We ran r2SCAN on BaMg3In3 (Pmmn) and found that its shear modulus is 25.3 GPa, its elastic modulus (E) is 62.5 GPa, its Poisson's ratio is 0.23, its mass density is 4.81 g/cm^3, its bulk modulus is 38.5 GPa and its universal elastic anisotropy (A_U) is 0.46. We ran r2SCAN on BaNiAl (P213) and found that its shear modulus is 11.1 GPa, its elastic modulus (E) is 30.8 GPa, its Poisson's ratio is 0.39, its mass density is 4.86 g/cm^3, its bulk modulus is 46.0 GPa and its universal elastic anisotropy (A_U) is 0.00. When CaLa2MnO6 (R-3) is calculated with r2SCAN+U, the shear modulus is 54.3 GPa, the elastic modulus (E) is 144 GPa, the Poisson's ratio is 0.33, the mass density is 5.97 g/cm^3, the bulk modulus is 138 GPa and the universal elastic anisotropy (A_U) is 2.0. When Sr2NiCuP2 (P-6m2) is calculated with r2SCAN, the shear modulus is 48.1 GPa, the elastic modulus (E) is 120 GPa, the Poisson's ratio is 0.25, the mass density is 4.91 g/cm^3, the bulk modulus is 77.3 GPa and the universal elastic anisotropy (A_U) is 0.11. When ScZrNiZn (F-43m) is calculated with r2SCAN, the shear modulus is 41.0 GPa, the elastic modulus (E) is 110 GPa, the Poisson's ratio is 0.34, the mass density is 6.28 g/cm^3, the bulk modulus is 112 GPa and the universal elastic anisotropy (A_U) is 0.10. When ZrTaNi2 (Amm2) is calculated with r2SCAN, the shear modulus is 43.5 GPa, the elastic modulus (E) is 121 GPa, the Poisson's ratio is 0.39, the mass density is 10.5 g/cm^3, the bulk modulus is 180 GPa and the universal elastic anisotropy (A_U) is 9.1. We ran r2SCAN+rVV10 on Cu(OH)F (P21/c) and found that its shear modulus is 22.9 GPa, its elastic modulus (E) is 62.8 GPa, its Poisson's ratio is 0.37, its mass density is 4.29 g/cm^3, its bulk modulus is 82.3 GPa and its universal elastic anisotropy (A_U) is 3.0. When EuAg2 (Imma) is calculated with r2SCAN, the shear modulus is 19.6 GPa, the elastic modulus (E) is 52.2 GPa, the Poisson's ratio is 0.33, the mass density is 8.40 g/cm^3, the bulk modulus is 51.0 GPa and the universal elastic anisotropy (A_U) is 0.28. When Sr8Mg (I4/mmm) is calculated with r2SCAN, the shear modulus is 7.5 GPa, the elastic modulus (E) is 18.9 GPa, the Poisson's ratio is 0.26, the mass density is 2.59 g/cm^3, the bulk modulus is 12.9 GPa and the universal elastic anisotropy (A_U) is 2.9. When Cu2TiTe3 (C2/m) is calculated with r2SCAN, the shear modulus is 27.5 GPa, the elastic modulus (E) is 68.7 GPa, the Poisson's ratio is 0.25, the mass density is 6.51 g/cm^3, the bulk modulus is 43.7 GPa and the universal elastic anisotropy (A_U) is 0.36. When Ba3Ga3Si (Imm2) is calculated with r2SCAN, the shear modulus is 20.2 GPa, the elastic modulus (E) is 49.5 GPa, the Poisson's ratio is 0.23, the mass density is 4.82 g/cm^3, the bulk modulus is 29.7 GPa and the universal elastic anisotropy (A_U) is 0.38. We ran r2SCAN on Zr5Cu4Al (P4/mmm) and found that its shear modulus is 36.9 GPa, its elastic modulus (E) is 101 GPa, its Poisson's ratio is 0.36, its mass density is 6.91 g/cm^3, its bulk modulus is 121 GPa and its universal elastic anisotropy (A_U) is 0.61.